Calculated properties

Compound	Space group	Case	Theory	Remark	Surface energy [J/m²]
Zr3Fe2Ir	P4/mmm	(110) surface, 9.0 Å film	HSE06	doubtful: it includes the strain energy of another functional's geometry	1.55
monoclinic Sr₂PtZn	P2₁/m	(100)-oriented surface, 11.5 Å thick film	N12	doubtful: it includes the strain energy of another functional's geometry	0.51
tetragonal La₅Ag₄Sn	P4/mmm	(101)-oriented surface, 14.6 Å thick film	PET-OMat-S (machine-learned potential)	-	0.78
orthorhombic ordered In₀.₈Ga₀.₂As₀.₈Sb₀.₂	Imm2	(100)-oriented surface, 8.6 Å thick film	AM05	doubtful: it includes the strain energy of another functional's geometry	0.46
monoclinic Ti₃C₂O	C2/m	(010)-oriented surface, 4.5 Å thick film	BEEF-vdW	doubtful: it includes the strain energy of another functional's geometry	2.52
monoclinic Sr₂Ag₂In	C2/c	(010)-oriented surface, 12.2 Å thick film	mBEEF	doubtful: it includes the strain energy of another functional's geometry	0.67
trigonal ordered Rb₀.₅Na₀.₅PbAs	P3m1	(112̄0)-oriented surface, 4.3 Å thick film	HSE06	-	0.30
Hg2SSe	I-42d	(110) surface, 10.6 Å film	PET-OMAD-S (machine-learned potential)	-	0.20
monoclinic Al₂Te₃	Cc	(010)-oriented surface, 6.3 Å thick film	LAK	doubtful: it includes the strain energy of another functional's geometry	0.36
orthorhombic InAl₂AsSb₂	Imm2	(100)-oriented surface, 10.8 Å thick film	PET-OMat-S (machine-learned potential)	-	0.50
monoclinic Pd₃Au₄Cu	C2/m	(010)-oriented surface, 10.0 Å thick film	PET-MAD-S 1.6 (machine-learned potential)	-	1.36
rhombohedral Pt₂Cu₃Al₂	R3m	(112̄0)-oriented surface, 6.9 Å thick film	EAM (force field)	-	1.96
rhombohedral Rh₂Co₃	R3̄m	(112̄0)-oriented surface, 10.3 Å thick film	PBEsol	-	2.60
tetragonal Hf₄CuZn	P4/mcc	(101)-oriented surface, 7.9 Å thick film	r2SCAN	-	1.89
tetragonal La₄SnSe₃	I4/mmm	(100)-oriented surface, 12.3 Å thick film	r2SCAN	-	0.55
rhombohedral Pb₃Sn₂S₂Se₃	R3m	(112̄0)-oriented surface, 4.2 Å thick film	r2SCAN	-	0.16
rhombohedral CuGeAsSe	R3m	(112̄0)-oriented surface, 7.9 Å thick film	r2SCAN+SOC	doubtful: it includes the strain energy of another functional's geometry	0.55
trigonal InGaTe	P3m1	(112̄0)-oriented surface, 8.3 Å thick film	MACE-MPA-0 (machine-learned potential)	-	0.26
tetragonal MoRu₃Al₂	P4/mmm	(110)-oriented surface, 8.4 Å thick film	HSEsol	doubtful: it includes the strain energy of another functional's geometry	2.85
cubic YAuAgIn	F4̄3m	(110)-oriented surface, 9.7 Å thick film	r2SCAN	-	1.04
cubic TiV₂Ru	F4̄3m	(110)-oriented surface, 10.6 Å thick film	HSE06	doubtful: it includes the strain energy of another functional's geometry	2.61
monoclinic Cs₂SnHg₂Te₄	C2/m	(010)-oriented surface, 7.0 Å thick film	r2SCAN	-	0.18
hexagonal Sc₆RuGa₂	P6̄2m	(101̄0)-oriented surface, 13.2 Å thick film	HSE12	doubtful: it includes the strain energy of another functional's geometry	1.40
tetragonal VNbO₄	P4̄2₁m	(100)-oriented surface, 7.0 Å thick film	PET-OMat-S (machine-learned potential)	-	0.93
CaInN	P4/nmm	(110) surface, 10.2 Å film	PBEsol	-	0.50
Ta6VFe	I4/mmm	(100) surface, 8.9 Å film	HSE06	doubtful: it includes the strain energy of another functional's geometry	2.73
tetragonal Mg₄ScSe₅	I4/mmm	(110)-oriented surface, 10.8 Å thick film	rev-vdW-DF2	doubtful: it includes the strain energy of another functional's geometry	0.52
tetragonal BaScSn	P4/nmm	(100)-oriented surface, 12.4 Å thick film	r2SCAN	-	0.80
orthorhombic Pb₄SnS₃Se₂	Imm2	(100)-oriented surface, 8.4 Å thick film	SevenNet-l3i5 (machine-learned potential)	-	0.20
orthorhombic BaMo₂F₈	Immm	(010)-oriented surface, 8.3 Å thick film	PBEsol	not the ground state	0.07
cubic ScFeIrRh	F4̄3m	(110)-oriented surface, 4.4 Å thick film	BEEF-vdW	doubtful: it includes the strain energy of another functional's geometry	1.60
tetragonal YbAg₂Si₂	I4/mmm	(100)-oriented surface, 6.2 Å thick film	PBEsol	-	1.38